At the r²SCAN+rVV10 level, a Hf atom (in C9H24HfN3O3; bonded to 3 N, and to 2 O of the surface) of the adsorbed product of the step O-Hf(NEtMe)3* + O3 → O-Hf(NEtMe)2(NMeCHMe-OOOH)* (earlier: Hf(NEtMe)4 binds at O-H and loses NEtMe as HNEtMe) on OH-terminated m-HfO₂(1̄11) (terminal OH: 2.3 nm⁻², bridging OH: 2.3 nm⁻²) (surface coverage 0.76 nm⁻²) (remark: the product may have lower forms) shows a distance from Hf to its nearest bonded N neighbour of 2.07 Å, a longest Hf–N bond length of 2.20 Å, a shortest Hf(adsorbate)–O(surface) bond length of 1.90 Å, a d_max(Hf–O) to the surface of 2.17 Å and a z − z(top heavy atom of the adsorbate-free surface) of 0.8 Å.